First-principles data

PET-OMat-S (machine-learned potential) gives orthorhombic AgCuIn₂ (Amm2) a cell volume per atom of 20.1 Å³ per atom.
r²SCAN predicts that cubic Sr₈Co₃Ru (Pm3̄m) (fixed Sr₈RuIr₃ cell) has a density of states N(E) averaged over approximately EF ± 0.4 eV of 1.047 states/eV per atom, a near-EF spin polarization of -55.55 % and a largest single-site spin moment (m_max) of 1.812 Bohr magnetons.